Compound; Symmetry; Functional; Result
VTiC2; R-3m; PBE; "DOS within ~0.2 eV of EF 0.424 states/eV per atom; Fermi velocity averaged over the Fermi surface 4.044 10⁵ m/s"
CdMgAlGa3O8; R3m; SevenNet-0 (machine-learned potential); heat of formation -2.11 eV per atom